Simulation summary

At the DFT (PBEsol) level, HfWFe2 (P4/mmm) shows a N(E) within ~0.2 eV of EF of 0.799 states/eV per atom, an average electron speed at the Fermi level of 3.148 10⁵ m/s, a DOS spin polarization near EF of 62.38 % and a max. atomic spin moment ms of 1.085 Bohr magnetons.